First-principles data

r2SCAN on r2SCAN+rVV10 geometries predicts that an O atom (bonded to H and C; donating an H bond to O) of intact adsorbed acetic acid on surface-hydroxylated m-HfO2(-111) (2.3 OH_t and 2.3 OH_br per nm²) (adsorbed at an areal density of 0.76/nm²) (remark: at best metastable, as a reacted form is lower) has a net Bader charge of the oxygen atom in the ground state of -1.24 e, a Bader charge of O with the core hole (hole charge included) of -0.71 e and an increase in the adsorbate's Bader electron population with the core hole (an overestimate of the charge transfer) of 0.18.

harmonic transition-state theory on r2SCAN+rVV10//rev-vdW-DF2 predicts that the Langmuir–Hinshelwood step NH2* + O* → NH* + OH* on the Al-terminated (110) face of γ-TiAl (remark: the same calculation in rev-vdW-DF2 missed its lab check on barriers; the saddle has no imaginary mode on a rigid slab; the slab's lower magnetic state isn't used) has a base-10 logarithm of the per-site reverse rate constant in s⁻¹ at 300 °C and unit coverages of 9.7.

TASK predicts that an O vacancy near the interface of amorphous HfO2 on amorphous In2O3 (0.5 Å into the amorphous In2O3 from interface 2, at a site bonded to 1 Hf + 2 In) (remark: one site in one model; a metastable level in HSE06; the glass itself may hold the carrier; the same calculation in HSE06 missed its lab check) has a Fermi level above the amorphous In2O3 VBM at which charge states +1 and 0 have equal formation energy of 1.96 eV.

scalar-relativistic r2SCAN predicts that an isolated Mn⁰–Kr⁰ atom pair (lowest-energy state found, classical scattering from the repulsive branch, as a function of c.m. collision energy) (remark: not checked against measurements) has a diffusion cross-section Q⁽¹⁾ at E = 100 eV of 3.95 Å², a diffusion cross-section Q⁽¹⁾ at E = 300 eV of 2.41 Å², a diffusion cross-section Q⁽¹⁾ at E = 1000 eV of 1.28 Å² and a diffusion cross-section Q⁽¹⁾ at E = 3000 eV of 0.637 Å².